Simulation summary

| formula | system | theory | result |
|---|---|---|---|
| the intermediate in the aqueous cleavage of the Si-Br bond of SiH2(SiH3)-Br (a cluster model of silicon after a halogen's etch) by HF | 3 further explicit waters, etchant at 1 mol/L, associative path; at this point: adduct | B3LYP-D4/C-PCM | Si-Br distance (bond to the leaving group) 2.848 Å; Si-F distance (new bond) 1.730 Å; angle between the new bond and the bond to the leaving group 179 degrees |
| transition state for the gas-phase ligand-exchange reaction MoO2Br2 + SiH2I2 → MoO2BrI + SiH2BrI | on the S = 0 spin surface | ωB97X-D3(BJ) | Si-Br distance (forming bond) 2.45 Å; Si-Br Mayer bond order (forming bond) 0.71 |
| transition state for the gas-phase ligand-exchange reaction SiBr4 + Zn(C2H5)2 → SiBr3CH2CH3 + Zn(C2H5)Br | on the S = 0 spin surface | ωB97X-D3(BJ) | Si-Br distance (breaking bond) 2.26 Å; Si-Br Mayer bond order (breaking bond) 1.03; Zn-C distance (breaking bond) 2.05 Å; Zn-C Mayer bond order (breaking bond) 0.65; Si-C distance (forming bond) 2.51 Å; Si-C Mayer bond order (forming bond) 0.40 |
| the gas-phase ligand exchange SiBr4 + Al(CH3)3 → SiBr3CH3 + Al(CH3)2Br | - | ωB97X-D3(BJ) | Si-Br distance (reacting bond in the first reactant) 2.18 Å; Si-Br Mayer bond order (reacting bond in the first reactant) 1.26; Hirshfeld charge on the Si in the first reactant 0.25 e; Al-C distance (reacting bond in the second reactant) 1.96 Å; Al-C Mayer bond order (reacting bond in the second reactant) 1.05; Hirshfeld charge on the Al in the second reactant 0.59 e |
| first transition state in the aqueous cleavage of the Si-Br bond of SiH3-Br by HF | 3 further explicit waters, etchant at 1 mol/L, associative path; at this point: Si-F forms and 2 H transfers | B3LYP-D4/C-PCM | Si-Br distance (bond to the leaving group) 2.324 Å; magnitude of the imaginary frequency 92 cm-1; Si-F distance (forming bond) 2.471 Å; angle between the forming bond and the bond to the leaving group 179 degrees |
| gaseous SiBr(NMe2)2⁻ | singlet, anion of: bromobis(dimethylamido)silicon | ωB97X-D3(BJ) | Si-Br distance 2.616 Å; Si-N distance (center to ligand) 1.779 Å; smallest Br-Si-N angle 96 degrees; largest Br-Si-N angle 97 degrees; N-Si-N angle 102 degrees |
| the transition state of the gas-phase reaction MoO2Br2 + cyclo[OSiH2OSiH2] → MoO2(OSiH2OSiH2Br)Br | singlet path; second reactant: a molecular model of a siloxane ring of two Si; surface modeled: silica | ωB97X-D3(BJ) | Si-Br distance (forming bond) 2.42 Å; Si-Br Mayer bond order (forming bond) 0.72 |
| transition state for the gas-phase ligand-exchange reaction TiBr4 + SiH2I2 → TiBr3I + SiH2BrI | on the S = 0 spin surface | ωB97X-D3(BJ) | Si-Br distance (forming bond) 2.44 Å; Si-Br Mayer bond order (forming bond) 0.72 |
| gaseous SiBr4 | - | PBE0-D3(BJ) | Si-Br distance (centre to ligand) 2.192 Å; intrinsic atomic orbital charge on the central Si 0.84 e; Bader charge on the central Si 2.66 e |
| reactant complex of the gas-phase ligand exchange MoO2Br2 + SiH3N(CH3)2 → MoO2(N(CH3)2)Br + SiH3Br | singlet state | ωB97X-D3(BJ) | Si-Br distance (bond that the reaction forms) 3.21 Å; Si-Br Mayer bond order (bond that the reaction forms) 0.07 |
| SiBr4 + HCl → SiBr3Cl + HBr protolysis transition state in the gas phase | on the S = 0 spin surface | ωB97X-D3(BJ) | Si-Br distance (breaking bond) 2.51 Å; Si-Br Mayer bond order (breaking bond) 0.75; H-Cl distance (breaking bond) 1.41 Å; H-Cl Mayer bond order (breaking bond) 0.66; Si-Cl distance (forming bond) 2.32 Å; Si-Cl Mayer bond order (forming bond) 0.70 |
| second transition state in the aqueous cleavage of the Si-Br bond of SiH(SiH3)2-Br (a cluster model of silicon after a halogen's etch) by HF2⁻ | 3 further explicit waters, etchant at 1 mol/L, associative path; at this point: Si-Br breaks | B3LYP-D4/C-PCM | Si-Br distance (bond to the leaving group) 2.572 Å; magnitude of the imaginary frequency 74 cm-1 |
| intermediate in the aqueous cleavage of the Si-Br bond of SiH2(SiH3)-Br (a cluster model of silicon after a halogen's etch) by water (helped by HF) | 3 further explicit waters, etchant at 1 mol/L, associative path; at this point: adduct | B3LYP-D4/C-PCM | Si-Br distance (bond to the leaving group) 2.852 Å; Si-O distance (new bond) 1.825 Å; angle between the new bond and the bond to the leaving group 175 degrees |
| SiBr4 + HI → SiBr3I + HBr (gas-phase protonolysis) | - | ωB97X-D3(BJ) | Si-Br distance (reacting bond in the first reactant) 2.18 Å; Si-Br Mayer bond order (reacting bond in the first reactant) 1.26; Hirshfeld charge on the Si in the first reactant 0.25 e; H-I distance (reacting bond in the second reactant) 1.61 Å; H-I Mayer bond order (reacting bond in the second reactant) 0.99 |
| second transition state in the aqueous cleavage of the Si-Br bond of SiH2(SiH3)-Br (a cluster model of silicon after a halogen's etch) by HF2⁻ | 3 further explicit waters, etchant at 1 mol/L, associative path; at this point: Si-O forms and Si-Br breaks | B3LYP-D4/C-PCM | Si-Br distance (bond to the leaving group) 4.103 Å; magnitude of the imaginary frequency 70 cm-1; Si-O distance (forming bond) 3.275 Å; angle between the forming bond and the bond to the leaving group 52 degrees |
| gaseous SiBr(OMe)2 | name: bromodimethoxosilicon | ωB97X-D3(BJ) | Si-Br distance 2.250 Å; Si-O distance (center to ligand) 1.628 Å; Br-Si-O angle 110 degrees; O-Si-O angle 105 degrees |
| the gas-phase insertion SiBr4 + SiH2 → SiH2BrSiBr3 | - | ωB97X-D3(BJ) | Si-Br distance (reacting bond in the first reactant) 2.18 Å; Si-Br Mayer bond order (reacting bond in the first reactant) 1.26; Hirshfeld charge on the Si in the first reactant 0.25 e |
| the product complex of the gas-phase ligand exchange WBr5 + Si2H6 → WHBr4 + SiH3SiH2Br | doublet | ωB97X-D3(BJ) | Si-Br distance (bond that the reaction forms) 2.27 Å; Si-Br Mayer bond order (bond that the reaction forms) 0.98 |
| the transition state of the gas-phase ligand exchange SiBr4 + Al(CH3)3 → SiBr3CH3 + Al(CH3)2Br | singlet path | ωB97X-D3(BJ) | Si-Br distance (breaking bond) 2.29 Å; Si-Br Mayer bond order (breaking bond) 0.93; Al-C distance (breaking bond) 2.04 Å; Al-C Mayer bond order (breaking bond) 0.71; Si-C distance (forming bond) 2.44 Å; Si-C Mayer bond order (forming bond) 0.46 |
| intermediate in the aqueous cleavage of the Si-Br bond of SiH2(SiH3)-Br (a cluster model of silicon after a halogen's etch) by acid hydrolysis with H3O⁺ | 3 further explicit waters, etchant at 1 mol/L, associative path; at this point: adduct | B3LYP-D4/C-PCM | Si-Br distance (bond to the leaving group) 2.609 Å; Si-O distance (new bond) 1.969 Å; angle between the new bond and the bond to the leaving group 174 degrees |
| the transition state of the gas-phase ligand exchange NbBr5 + SiH3N(CH3)2 → Nb(N(CH3)2)Br4 + SiH3Br | singlet path | ωB97X-D3(BJ) | Si-Br distance (forming bond) 2.37 Å; Si-Br Mayer bond order (forming bond) 0.77 |